{"compound": "hydrogen interstitial defect in a-In-Sn-O, In/Sn = 1/1", "system": "defect charge -1, H bridging Sn and In at 1.92 and 1.98 Å respectively, H to nearest O 2.45 Å", "method": "DFT (r2SCAN)", "remark": "a learned potential made the glass; this method's wavenumbers just missed their lab check", "maximum harmonic vibrational wavenumber of H [cm-1]": 1379, "net charge on H by Bader partitioning [e]": -0.47}
{"compound": "V_O+H complex in a-SnZnO with Sn:Zn = 1:2", "system": "defect charge -1, H bridging Zn and Sn at 1.72 and 1.87 Å respectively, H to nearest O 2.63 Å", "method": "DFT (r2SCAN)", "remark": "a learned potential made the glass; this method's wavenumbers just missed their lab check", "maximum harmonic vibrational wavenumber of H [cm-1]": 1508, "net charge on H by Bader partitioning [e]": -0.45}